Simulation summary

crystal & space group & functional & VLT (10 nm film) [%] \\
\hline
Y$_{2}$SeBr$_{2}$ & R$\bar{3}$m & r2SCAN+rVV10 & 57 \\
CaSbAs & Cmcm & r2SCAN+rVV10 & 41 \\
InSnO$_{2}$ & R$\bar{3}$m & DFT-r2SCAN & 64 \\
PtZn$_{2}$ & Cmcm & DFT-r2SCAN & 30 \\
CaPdP & P$\bar{6}$m2 & DFT-r2SCAN & 40 \\
BaAg$_{6}$As$_{2}$ & P4/mmm & DFT-r2SCAN & 37 \\
AuSiTe & C2/m & r2SCAN+rVV10 & 32 \\
Ca$_{2}$PdSi & Amm2 & DFT-r2SCAN & 35 \\
CaPd2Al & R-3m & DFT-r2SCAN & 48 \\
SrPd$_{2}$B$_{2}$C & I4/mmm & DFT-r2SCAN & 36 \\
LaSi3 & Cmcm & DFT-r2SCAN & 25 \\
CrSnO$_{2}$ & R$\bar{3}$m & r2SCAN+U & 56 \\
Y4SnGeN2 & P-6m2 & DFT-r2SCAN & 30 \\
MgHfNb2N4 & P2/m & DFT-r2SCAN & 58 \\
SrCuAs2 & P4/nmm & DFT-r2SCAN & 59 \\
SrNiAs & P6$_{3}$/mmc & DFT-r2SCAN & 49 \\
YIn$_{2}$F$_{4}$ & I4/mmm & DFT-r2SCAN & 76 \\
CaCuSi & P$\bar{6}$m2 & DFT-r2SCAN & 31 \\
RhPt3Sn4 & P2/m & DFT-r2SCAN & 33 \\
LaPd2B2C & I4/mmm & DFT-r2SCAN & 39 \\
SrCaSbF$_{2}$ & I4mm & DFT-r2SCAN & 83 \\
MgPtO2 & Cmmm & DFT-r2SCAN & 65 \\
Sr$_{2}$Au$_{3}$Sn & Pmm2 & DFT-r2SCAN & 47 \\
YIrH$_{3}$ & Cmcm & DFT-r2SCAN & 49 \\